PtHf2S2Se4 in Cm, No. 8, [001] axis strained uniaxially by -1% | r2SCAN+D3(BJ) | volume: 23 Å3/atom
Sn4AuPt3Sr2 in P-4m2, No. 115 | PET-OMat-S (machine-learned potential) | volume: 24 Å3/atom
CrCdKBr6 in P312, No. 149 | r2SCAN | net magnetic moment μ: 0.3 μB/atom
Nb2Ta3C5 in Immm, No. 71, biaxial ε∥ = +1.5%, (010) plane | PET-OMat-S (machine-learned potential) | strain energy Es: 10.52 meV per atom | average in-plane stress (tensile positive): 9.588 GPa
T′-phase CuLa2O4 | r2SCAN | unit-cell parameter a: 3.992 Å | lattice constant c: 12.60 Å | mass per unit volume: 6.705 g cm⁻³ | average nearest-neighbor distance: 2.210 Å | shortest O–neighbor distance in the first coordination shell: 1.996 Å | first-shell O bond distance (max.): 2.371 Å [experiment: a = 3.79, c = 13.19 Å (K2NiF4 type, oxygen excess delta, non-superconducting); CuLa2O4 (Cmce): density = 7.03 g/cm³ (single crystal, annealed in N2)]
Cu4Hf2Te5S in Cm | MACE-MPA-0 (machine-learned potential) | B0: 33 GPa
SrTl2Se2O8 in R-3m | HISS+SOC | calculated energy gap: 5.8 eV
As2S3 in Pnma, No. 62 | HSE06+D3(BJ) | calculated minimum vertical band gap: 1.924 eV [experiment: As2S3 (phase not stated): smallest direct gap = 2.9 eV (single crystal, optical absorption and reflectivity)]
VN4 in P-1, No. 2 | r2SCAN (remark: not the ground state) | mass per unit volume: 4.159 g cm⁻³ | average nearest-neighbor distance: 1.489 Å | unit-cell parameter a: 3.032 Å | b-axis length: 3.811 Å | lattice constant c: 4.084 Å | ⟨d⟩ from the V site to its 6 NNs: 2.127 Å
AsS in P63mc, No. 186 | mBEEF (remark: doubtful: it includes the strain energy of another functional's geometry) | relative energy vs. the C2/c polymorph: 654.4 meV per atom
pseudobrookite-type TiSc2O5, biaxial ε∥ = +2.4%, (001) plane | HSE06+BSE | lowest direct exciton binding energy: 0.929 eV | optical gap (lowest bright exciton): 3.921 eV | BSE refractive index at 589 nm: 2.195
C15H30InN3O3S3 in P-1, No. 2, under 1.5 GPa | PET-MAD-S 1.6+D3(BJ) (machine-learned potential) | volume: 9 Å3/atom